Calculated properties

Formula, Case, Theory, Remark, Result
amorphous oxide of In and Zn in the atomic ratio 1:2, "Zn atom (bonded to 4 O; 3.47 Å from the defect) at interstitial H (charge -1; as a hydroxyl; nearest metals Zn at 2.5 Å, Zn at 2.5 Å, Zn at 2.7 Å, In at 2.9 Å and Zn at 3.1 Å)", LAK on r²SCAN geometries, "such values missed their lab check; a learned potential made the glass; it may ionize in a larger cell; metals trap two of the electrons, and in HSE06 such forms are almost never as stable as charge +1; includes a lasting rearrangement of the glass", C_Q(⁶⁷Zn) -11.8 MHz
amorphous In-Ga-Zn oxide (In:Ga:Zn = 1:3:6), "Zn atom (bonded to 4 O; 2.49 Å from the defect) at an O vacancy holding two H (charge 0; as two H on metals; the missing O was bonded to 1 In, 1 Ga and 2 Zn; nearest metals Ga at 1.8 Å, Zn at 1.8 Å, Zn at 2.5 Å, In at 2.9 Å and Zn at 3.5 Å)", r²SCAN, such values missed their lab check; a learned potential made the glass; includes a lasting rearrangement of the glass, C_Q(⁶⁷Zn) -18.0 MHz; asymmetry parameter η of the electric field gradient tensor 0.67
a-InGaZnO (In:Ga:Zn = 2:1:1), "Zn atom (neighbours O at 1.92, 1.94 and 2.22 Å; H at 1.62 Å; nearest metal Ga at 3.29 Å; 1.62 Å from the defect) at interstitial H (charge -1; as H on metal; nearest metals Zn at 1.6 Å, Ga at 1.8 Å, In at 3.0 Å, In at 3.2 Å and Zn at 3.3 Å)", LAK on r²SCAN geometries, such values missed their lab check; a learned potential made the glass; usually not the lowest form at this charge, C_Q(⁶⁷Zn) 31.4 MHz; asymmetry parameter η of the electric field gradient tensor 0.49
a-InGaZnO (In:Ga:Zn = 1:2:1), "Zn atom (bonded to 5 O; to 4 O without the defect; 3.86 Å from the defect) at an O vacancy holding two H (charge +2; as one H on metal and a hydroxyl; the missing O was bonded to 1 In, 2 Ga and 1 Zn; nearest metals Ga at 1.7 Å, Ga at 2.2 Å, In at 2.4 Å, Zn at 2.5 Å and Zn at 3.6 Å)", r²SCAN, such values missed their lab check; a learned potential made the glass, C_Q(⁶⁷Zn) -25.0 MHz; asymmetry parameter η of the electric field gradient tensor 0.41
low-density non-crystalline InGaZnO₄ (mass density 5.24 g/cm³), "Zn atom (bonded to 4 O; 3.81 Å from the defect) at an O vacancy (charge +2; the missing O was bonded to 1 In, 1 Ga and 1 Zn; nearest metals Zn at 2.2 Å, Ga at 3.0 Å, Zn at 3.4 Å, In at 3.4 Å and Zn at 3.4 Å)", LAK on r²SCAN geometries, "such values missed their lab check; a learned potential made the glass; the structure isn't a minimum in HSE06; includes a lasting rearrangement of the glass; the sign means little, as η is near 1", C_Q(⁶⁷Zn) -18.2 MHz
amorphous oxide of Ga and Zn in the atomic ratio 1:5, "Zn atom (bonded to 5 O; 3.87 Å from the defect) at an O vacancy holding two H (charge 0; as two H on metals; the missing O was bonded to 4 Zn; nearest metals Zn at 1.7 Å, Zn at 1.8 Å, Zn at 2.8 Å, Zn at 2.9 Å and Zn at 3.7 Å)", LAK on r²SCAN geometries, "such values missed their lab check; a learned potential made the glass; the sign means little, as η is near 1", C_Q(⁶⁷Zn) -17.2 MHz
a-InGaZnO (In:Ga:Zn = 4:2:3), "Zn atom (bonded to 4 O; 3.39 Å from the defect) at an O vacancy holding one H (charge -1; as H on metal; the missing O was bonded to 1 In, 1 Ga and 2 Zn; nearest metals Zn at 1.6 Å, In at 2.0 Å, In at 2.2 Å, Zn at 2.3 Å and Ga at 3.0 Å)", LAK on r²SCAN geometries, "such values missed their lab check; a learned potential made the glass; it may ionize in a larger cell; metals trap two of the electrons, and in HSE06 such forms are almost never as stable as charge +1; the sign means little, as η is near 1", C_Q(⁶⁷Zn) -15.2 MHz
amorphous In-Ga-Zn oxide (In:Ga:Zn = 1:3:2), "Zn atom (bonded to 5 O; 2.42 Å from the defect) at interstitial H (charge -1; as a hydroxyl; nearest metals Zn at 2.4 Å, In at 2.7 Å, Ga at 2.7 Å, Zn at 2.7 Å and In at 2.8 Å)", HSE06 on r²SCAN geometries, "such values missed their lab check; a learned potential made the glass; metals trap two of the electrons, and in HSE06 such forms are almost never as stable as charge +1; includes a lasting rearrangement of the glass", C_Q(⁶⁷Zn) 18.6 MHz
a-InGaZnO (In:Ga:Zn = 5:1:6), "Zn atom (bonded to 4 O; 3.82 Å from the defect) at an O vacancy holding two H (charge +2; as one H on metal and a hydroxyl; the missing O was bonded to 3 In; nearest metals In at 2.0 Å, In at 2.3 Å, In at 2.6 Å, In at 2.9 Å and In at 3.3 Å)", LAK on r²SCAN geometries, such values missed their lab check; a learned potential made the glass, C_Q(⁶⁷Zn) 16.9 MHz
amorphous In-Ga-Zn oxide (In:Ga:Zn = 3:1:2), "Zn atom (bonded to 4 O; 2.34 Å from the defect) at interstitial H (charge -1; as H on metal; nearest metals In at 1.8 Å, Ga at 2.2 Å, Zn at 2.3 Å, In at 3.1 Å and In at 3.3 Å)", LAK on r²SCAN geometries, such values missed their lab check; a learned potential made the glass; usually not the lowest form at this charge, C_Q(⁶⁷Zn) 13.9 MHz
amorphous oxide of In and Zn in the atomic ratio 1:3, "Zn atom (bonded to 4 O; 3.45 Å from the defect) at interstitial H (charge -1; as a hydroxyl; nearest metals Zn at 2.3 Å, Zn at 2.3 Å, Zn at 2.4 Å, Zn at 2.5 Å and Zn at 2.7 Å)", LAK on r²SCAN geometries, "such values missed their lab check; a learned potential made the glass; it may ionize in a larger cell; metals trap two of the electrons, and in HSE06 such forms are almost never as stable as charge +1; includes a lasting rearrangement of the glass", C_Q(⁶⁷Zn) 16.1 MHz
amorphous In-Ga-Zn oxide (In:Ga:Zn = 1:1:4), "Zn atom (bonded to 4 O; 3.80 Å from the defect) at an O vacancy (charge 0; the missing O was bonded to 4 Zn; nearest metals Zn at 1.7 Å, Zn at 1.9 Å, Zn at 1.9 Å, Zn at 3.0 Å and In at 3.4 Å)", r²SCAN, such values missed their lab check; a learned potential made the glass, C_Q(⁶⁷Zn) -22.1 MHz; asymmetry parameter η of the electric field gradient tensor 0.56
a-InGaZnO (In:Ga:Zn = 5:1:3), "Zn atom (bonded to 4 O; 3.54 Å from the defect) at an O vacancy holding one H (charge -1; as H on metal; the missing O was bonded to 1 Ga and 2 Zn; nearest metals In at 1.6 Å, In at 1.8 Å, Zn at 1.9 Å, Zn at 3.5 Å and In at 3.6 Å)", HSE06 on r²SCAN geometries, "such values missed their lab check; a learned potential made the glass; it may ionize in a larger cell; metals trap two of the electrons, and in HSE06 such forms are almost never as stable as charge +1", C_Q(⁶⁷Zn) 28.5 MHz
a-InGaZnO (In:Ga:Zn = 3:1:1), "Zn atom (bonded to 4 O; to 5 O without the defect; 2.56 Å from the defect) at an O vacancy holding one H (charge -1; as H on metal; the missing O was bonded to 2 In and 2 Zn; nearest metals Zn at 2.0 Å, In at 2.3 Å, In at 2.4 Å, Ga at 2.5 Å and Zn at 2.6 Å)", HSE06 on r²SCAN geometries, "such values missed their lab check; a learned potential made the glass; it may ionize in a larger cell; metals trap two of the electrons, and in HSE06 such forms are almost never as stable as charge +1", C_Q(⁶⁷Zn) 15.6 MHz
a-InGaZnO (In:Ga:Zn = 2:1:3), "Zn atom (bonded to 4 O; to 3 O without the defect; 2.22 Å from the defect) at an O vacancy (charge +2; the missing O was bonded to 1 In and 2 Zn; nearest metals Zn at 2.2 Å, Zn at 2.3 Å, In at 2.4 Å, Zn at 3.1 Å and In at 3.1 Å)", r²SCAN, "such values missed their lab check; a learned potential made the glass; the sign means little, as η is near 1", C_Q(⁶⁷Zn) 26.6 MHz; asymmetry parameter η of the electric field gradient tensor 0.98
amorphous oxide of Ga and Zn in the atomic ratio 1:2, "Zn atom (bonded to 4 O; 3.27 Å from the defect) at an O vacancy holding two H (charge +2; as one H on metal and a hydroxyl; the missing O was bonded to 1 Ga and 3 Zn; nearest metals Ga at 1.9 Å, Zn at 1.9 Å, Zn at 2.1 Å, Zn at 2.8 Å and Zn at 3.3 Å)", LAK on r²SCAN geometries, such values missed their lab check; a learned potential made the glass, C_Q(⁶⁷Zn) -24.2 MHz